Calculated properties

crystal; theory; remark; rate constant k_hop(25 °C) per path, easiest direction [s⁻¹]; rate constant k_hop(100 °C) per path, easiest direction [s⁻¹]; rate constant k_hop(250 °C) per path, easiest direction [s⁻¹]; rate constant k_hop(400 °C) per path, easiest direction [s⁻¹]
single Cu adatom on Cu(100) with 1/4 ML of adsorbed I; transition-state theory on r2SCAN+rVV10; "not checked against measurements; the added element's arrangement is assumed"; 22000; 960000; 7.1e+07; 7.7e+08
Cu/Au(2 ML)/Ru(0001) (single adatom, pseudomorphic film); transition-state theory on RPBE with r2SCAN+rVV10's prefactor; "not checked against measurements; the added element's arrangement is assumed"; 1.7e+09; 7.4e+09; 4e+10; 1e+11